Calculations on an Bi atom dissolved interstitially in amorphous La$_2$O$_3$ (net charge +2, mean of per-cell minimum-energy sites) with DFT (r2SCAN) (remark: this method missed its lab check; a learned potential made the glass; an electronic state is unsure) yield a NN distance around Bi of 2.13 angstrom.